[r²SCAN] B in Si(001) under +3% strain exposed to As at Δμ_As = −0.34 eV: clearing threshold in Δμ = -0.908 eV, averaged surface stress = 2.01 N/m, chemical-potential margin to the nearest phase boundary = 0.51 eV, seg. energy = -0.158 eV
[LDA] Sn in Ge(001) under +1% strain exposed to Cl at Δμ_Cl = −0.35 eV: clearing threshold in Δμ = -0.902 eV, averaged surface stress = 0.0379 N/m, chemical-potential margin to the nearest phase boundary = 0.21 eV, seg. energy = -0.200 eV